crystal; space group; system; theory; remark; result; measured
ScAlCO; R-3m; -; a fit to the RPA's screening (on r2SCAN's bands); -; inverse range of the screening 1.38 Å⁻¹; -
BaMg12Cd3Te16; I-43m; -; HSEsol; -; energy of formation -0.95 eV/atom; -
Pb7CdTi12O32; Cm; -; HSE06+D3; -; net moment 0.00 μB/atom; -
beta′-MgAg(110); -; slab: large; RPBE; -; "adsorption energy of H2O by RPBE -0.35 eV; adsorption energy of NH3 by RPBE -0.51 eV; adsorption energy of H2O less that of NH3 by RPBE 0.155 eV"; -
HfRu3B(111); Pm-3m; slab: large; RPBE; -; adsorption energy of CO by RPBE -2.24 eV; -
olivine-type beryllium aluminate; -; -; r²SCAN; -; energy of formation -3.23 eV/atom; formation enthalpy -2301 kJ/mol (298 K)
Cs3GeSe3(010); C2/c; slab: large; the study of adsorption in HSE06+D4 (starting from r2SCAN+rVV10's structures); -; adsorption energy of CO by HSE06+D4 -0.30 eV; -
CdZnSe2; I-42d; -; r²SCAN; -; energy of formation -0.80 eV/atom; -
MgMnO(PO4); Cc; (010) surface; r2SCAN+U; with the NH3 split; adsorption energy of NH3 on a metal or metalloid ion -1.53 eV; -
GeSe2 (germanium diselenide); Fdd2; (001) surface; r²SCAN; -; surface energy 0.21 J/m2; -
P4O3S6; P21/m; -; r2SCAN+rVV10; -; "shear modulus 8 GPa; Young's modulus 20 GPa"; -
HoCo2Ga3(100); Cmcm; -; r²SCAN; -; adsorption energy of whole NH3 in r2SCAN -1.11 eV; -
InAsS4; I-4; -; r2SCAN+rVV10; -; "density 3.48 g/cm³; energy above competing phases 84 meV/atom; cohesive energy 3.31 eV/atom"; -
ZnInAsSe; R3m; Ge substitutional on As (Ge_{As}); r2SCAN+rVV10, against HSE06's band edges; -; "defect's deepest level, from the nearer band edge 0.23 eV; defect's acceptor level, above the valence-band top 0.23 eV; defect's classical barrier to capture 0.70 eV; peak energy of the acceptor's emission 0.64 eV"; -
TiGe; P213; -; r²SCAN; -; mean energy of a set of vacancies 1.23 eV; -
Na2Ca2(CO3)3; Amm2; -; r2SCAN+rVV10; -; "density 2.69 g/cm³; energy above competing phases -10 meV/atom; cohesive energy 5.73 eV/atom"; density 2.63 g/cm³ (shortite)